DFT results

1. hexagonal gallium(III) nitride, Mn–vacancy defect pair (MnGa–VGa), charge 0, spin 5/2, about Cs symmetry, nucleus: N with 1 Mn at 1.72 Å and 2 Ga at 1.95 Å, 1.72 Å from the atom with the most spin: HSE06 (remark: may be spin-contaminated) principal ¹⁴N hyperfine value (smallest in size) -0.84 MHz, principal ¹⁴N hyperfine value (middle in size) -5.25 MHz, principal ¹⁴N hyperfine value (largest in size) -9.94 MHz, core-polarization part of the isotropic ¹⁴N hyperfine coupling 3.76 MHz